formula & case & theory & remark & d(Al–H) [Å] & smallest bonded Al–O distance [Å] & maximum Al–O bond length [Å] \\
\hline
bare (0001) surface of α-Al₂O₃ & surface Al atom (bonded to H and 3 O; 0.5 Å above the adsorbate-free surface's top heavy atom) beside reacted Si2H6 (split into H5Si2 (on O) and H (on Al)), coverage 0.73 per nm² & r²SCAN+rVV10 & other products may be lower & 1.62 & 1.71 & 1.89 \\